DFT results

Formula; Space group; System; Theory; Remark; Substitution energy [eV]
SZn; Cm; silicon incorporated on the zinc sublattice (Si_Zn) (site 2 of 5), 1-in-15 replacement; LDA; doubtful: it includes the strain energy of another functional's geometry; 2.89
NaBa3Ru2O9; P-3m1; Ca substituting for Ba (site 1 of 2), 1 in 6; vdW-DF; doubtful: it includes the strain energy of another functional's geometry; 0.67
MgNiP; P4/nmm; Al substituting for Mg, 1 in 16; PBEsol; -; 0.48
SbAsS3; Pnma; Cl substituting for S (2-fold site), 1 in 24; r2SCAN+D3(BJ); doubtful; -0.10
Pt3Si; C2/m; silver incorporated on the platinum sublattice (Ag_Pt) (site 2 of 3), 1-in-24 replacement; r2SCAN; -; 1.00
V5Mo; P-3m1; W substituting for V (site 1 of 3), 1 in 30; HSE06; doubtful: it relaxed to a cell whose proportions differ from the given one's by over 8%; -0.15
Ir3Ru; P4/mmm; copper incorporated on the iridium sublattice (Cu_Ir) (next to 8 Ir and 4 Ru), 1-in-24 replacement; PBEsol; -; 0.75
ferroelectric LiNbO3; -; germanium incorporated on the lithium sublattice (Ge_Li), 1-in-8 replacement; r2SCAN; -; 5.13
Mg3O8V2; Cmce; sulfur incorporated on the oxygen sublattice (S_O) (site 1 of 3), 1-in-16 replacement; HSE06; -; 4.10
KLaTi2O6; P4/mmm; N substituting for O (site 3 of 3), 1 in 24; SevenNet-l3i5 (machine-learned potential); -; 4.81
AlBa2Mg3; R-3m; tin incorporated on the aluminum sublattice (Sn_Al), 1-in-4 replacement; SG4; -; -1.33
AgGe4La2Pt3; C222; antimony incorporated on the germanium sublattice (Sb_Ge) (site 3 of 3), 1-in-12 replacement; HSE06; -; -0.38
Mo2AlC; R3m; Nb substituting for Mo (site 2 of 2), 1 in 14; r2SCAN; -; -0.85
As3La2Ni4Sb; P-4m2; lead incorporated on the antimony sublattice (Pb_Sb), 1-in-4 replacement; MACE-MPA-0 (machine-learned potential); -; 1.08
Ba2ScZrO6; Fm-3m; Ti substituting for Zr, 1 in 4; PBEsol; -; 0.61
MgPt2; I4_1/amd; aluminum incorporated on the magnesium sublattice (Al_Mg), 1-in-8 replacement; LDA; doubtful: it includes the strain energy of another functional's geometry; -0.64